First-principles data

When the vacancy–zirconium complex (V_O–Zr_Hf) in HfO2 in Pca2_1 (charge -1, spin 1/2, on the O site with 4 Hf at a mean 2.18 Å, about C1 symmetry, nucleus: Hf with 6 O at 2.08 to 2.20 Å, 3.33 Å from the atom with the most spin) is calculated with HSE06 (remark: hardly checked against measurements for such a metal; the electron may be partly the host's own; the orbital term is left out, and may be large; the isotropic part lacks core polarization), the isotropic ¹⁷⁷Hf hyperfine coupling a is -22.7 MHz and the axial ¹⁷⁷Hf hyperfine coupling b (A∥ = a + 2b) is 3.50 MHz.